{"compound": "Al₂GaPt₂NiTi₃", "space_group": "Amm2", "method": "r²SCAN", "mean Bader basin volume (Ti) [Å³]": 10.2, "mean Bader basin volume (Ni) [Å³]": 20.8, "mean Bader basin volume (Pt) [Å³]": 25.8, "mean Bader basin volume (Ga) [Å³]": 15.1, "mean Bader basin volume (Al) [Å³]": 8.3}
{"compound": "Li₂Cu₂S₃O₁₂", "space_group": "C2/c", "method": "r2SCAN+U", "mean Bader basin volume (Li) [Å³]": 3.3, "mean Bader basin volume (Cu) [Å³]": 9.5, "mean Bader basin volume (S) [Å³]": 3.5, "mean Bader basin volume (O) [Å³]": 15.0}
{"compound": "Pt₃Ni₇", "space_group": "Pmm2", "method": "r²SCAN", "mean Bader basin volume (Ni) [Å³]": 10.6, "mean Bader basin volume (Pt) [Å³]": 16.0}
{"compound": "GaAu₃Mg₂", "space_group": "P3̄m1", "method": "r²SCAN", "mean Bader basin volume (Mg) [Å³]": 5.6, "mean Bader basin volume (Au) [Å³]": 25.8, "mean Bader basin volume (Ga) [Å³]": 14.3}
{"compound": "C7H9NO", "space_group": "Pc", "method": "r2SCAN+rVV10", "mean Bader basin volume (C) [Å³]": 10.1, "mean Bader basin volume (H) [Å³]": 5.4, "mean Bader basin volume (O) [Å³]": 15.8, "mean Bader basin volume (N) [Å³]": 14.9}
{"compound": "C₈H₂CrN₂O₅", "space_group": "C2/c", "method": "r2SCAN+rVV10", "mean Bader basin volume (Cr) [Å³]": 7.9, "mean Bader basin volume (C) [Å³]": 11.1, "mean Bader basin volume (O) [Å³]": 19.6, "mean Bader basin volume (N) [Å³]": 16.8, "mean Bader basin volume (H) [Å³]": 5.2}
{"compound": "ordered LaTe₀.₈S₀.₂", "space_group": "I4/mmm", "method": "r2SCAN+rVV10", "mean Bader basin volume (La) [Å³]": 24.7, "mean Bader basin volume (Te) [Å³]": 41.4, "mean Bader basin volume (S) [Å³]": 32.0}
{"compound": "OsCuPbO₅", "space_group": "C2/c", "method": "r2SCAN+U", "mean Bader basin volume (Pb) [Å³]": 21.1, "mean Bader basin volume (Cu) [Å³]": 12.4, "mean Bader basin volume (Os) [Å³]": 9.9, "mean Bader basin volume (O) [Å³]": 13.0}